## BiYOSe2 in P4/nmm
r2SCAN+D4 results
density: 6.69 g/cm³
energy above competing phases: 57 meV/atom

## Sr2PdAl3 in Cm
r2SCAN results
density: 3.99 g/cm³
energy above competing phases: 48 meV/atom
cohesive energy: 3.56 eV/atom
states at Fermi level: 0.29 per eV per atom

## Sr3SiO5 in P4/ncc
r2SCAN results
density: 4.72 g/cm³
energy above competing phases: 6 meV/atom
cohesive energy: 5.91 eV/atom

## Lu3Si4 in Cmcm
r2SCAN+rVV10 results
density: 8.09 g/cm³
energy above competing phases: 15 meV/atom
cohesive energy: 5.46 eV/atom
states at Fermi level: 0.27 per eV per atom

## CaPd4P2 in P42/mnm
r2SCAN results
density: 7.80 g/cm³
energy above competing phases: 36 meV/atom
cohesive energy: 4.39 eV/atom
states at Fermi level: 0.53 per eV per atom

## CaSi in Pnma, non-spin-polarized
r2SCAN results
density: 2.39 g/cm³
cohesive energy: 3.98 eV/atom
states at Fermi level: 0.333 per eV per atom
experiment: CaSi (phase not stated): density 2.39 g/cm³ (orthorhombic)

## MgAg2GeS4 in I-4
r2SCAN results
density: 4.10 g/cm³
energy above competing phases: 2 meV/atom
cohesive energy: 3.53 eV/atom

## Li2NiMnP2O8 in P2_1/m
r2SCAN+U results
density: 3.66 g/cm³
energy above competing phases: 4 meV/atom